First-principles data

methane [C2/c, monoclinic], pressure: 8 GPa by r2SCAN+D3(BJ) (remark: without LO-TO splitting) → highest-frequency Γ mode without LO–TO splitting 3262 1/cm
InCu2 [R3m, rhombohedral] by DFT (r2SCAN) → free-carrier plasma energy averaged over all directions 7.980 eV, free-carrier plasma energy in the ab plane 7.798 eV, c-axis Drude plasma frequency 8.331 eV, ρ × λ (directional average) 9.100 10⁻¹⁶ Ω m², resistivity–mean free path product in the basal plane 9.227 10⁻¹⁶ Ω m², c-axis resistivity scaling figure of merit (ρ0λ) 8.857 10⁻¹⁶ Ω m²
TiW2SiC4 [P3m1, trigonal] by DFT (LDA) → DOS near EF (about ±0.2 eV) 0.477 states/eV per atom
Cu2Ru3Mo [P4/mmm, tetragonal] by PET-MAD-S 1.6 (machine-learned potential) → mean atomic volume 13.3 Å^3/atom
ordered In0.75Ga0.25 [Pm-3m, cubic], in the unit cell of Mg3Ga by WC → DOS near EF (about ±0.2 eV) 0.443 states/eV per atom, ⟨vF⟩ 11.74 10⁵ m/s
Cu2In2AuSb [R-3m, rhombohedral] by PET-OMAD-S (machine-learned potential) (remark: without LO-TO splitting) → highest-frequency Γ mode without LO–TO splitting 154 1/cm
ZrTi2Sr3O9 [P-3m1, trigonal], biaxial ε∥ = -2.4%, (0001) plane by GW (G0W0@HSE06) → calculated direct gap Eg,dir 4.500 eV
Ga2InSb3 [I-4m2, tetragonal], pressure: 3 GPa by hybrid DFT (HSE06) → calculated direct gap Eg,dir 0.854 eV
TiMg2GeSe6 [R3, rhombohedral] by rMS-RPBEl (remark: doubtful: the gap is so narrow that the bands may be crossed or inverted) → calculated E_gap 0.02 eV
Cd6Te5Se [Cm, monoclinic] by r2SCAN0 → mixing energy relative to CdSe and CdTe in the R3m structure 8.847 meV/atom
Au6PdHg [I4/mmm, tetragonal] by DFT (r2SCAN) → softest optical mode frequency at q = 0 (negative if unstable) 48.44 1/cm
Zr3HfSe6Te2 [P3m1, trigonal], biaxial ε∥ = +0.75%, (0001) plane by rVV10 → DOS near EF (about ±0.4 eV) 0.252 states/eV per atom, strain energy Es 1.079 meV/atom, mean in-plane normal stress in the tension-positive convention 0.824 GPa
Mg2Y [P6/mmm] by hybrid DFT (HSE06) → K0 39 GPa
Mn3MgSe3Te [P3m1, trigonal] by DFT (PBEsol) (remark: not the ground state) → DOS near EF (about ±0.2 eV) 0.487 states/eV per atom, near-EF spin polarization -81.54 %, maximum atom-resolved spin moment 4.374 Bohr magnetons
Zr3AlC2N2 [P3m1], on the lattice of Nb3AlC2N2 by hybrid DFT (HSE06) → calculated E_gap 0.00 eV
platinum(II) sulfide [P42/mmc, tetragonal], [110]–[001] shear strain: +0.75% by hybrid DFT (HSE06) → calculated E_gap 1.64 eV [experiment: unstrained PtS (P42/mmc): optical gap = 0.8 eV (298 K)]
CaCu2SiAs [I4mm] by DFT (r2SCAN) → ρab (phonon-limited, 300 K) 12.11 uOhm cm, phonon resistivity ρph parallel to c at room temperature 14.36 uOhm cm, e-ph coupling constant 0.227, conduction-electron mean free path at room temperature 15.60 nm
IrPdIn [C2/m] by hybrid DFT (HSE06) → E_f -0.23 eV/atom
InLaSe2 [Pmn21, orthorhombic] by DFT (PBEsol) → calculated direct gap Eg,dir 1.151 eV
AgYSeS [P3m1, trigonal], biaxial ε∥ = +0.5%, (0001) plane by r2SCANh → calculated E_gap 2.78 eV
Cd3Ba3SbAs2H3 [R3, rhombohedral] by DFT (PBEsol) → K0 44 GPa
NbSrO3 [R-3c, rhombohedral] by SevenNet-0 (machine-learned potential) → E_f -2.79 eV/atom
VTa5 [P4/mmm, tetragonal], +3% strain applied along the [110] axis by DFT (r2SCAN) (remark: without LO-TO splitting) → highest-frequency Γ mode without LO–TO splitting 213 1/cm
ZnAuLaCa [F-43m, cubic] by SOGGA → E_f -0.48 eV/atom